HSE run on AlBiS2 in P2/c finished: density of states within about 0.2 eV of the Fermi energy = 0.086 states/eV per atom
evGW0@r2SCAN run on SiSe2 in C2221 finished: calculated band gap = 3.4 eV; vs measured: SiSe2 (phase not stated): band gap = 2.4 eV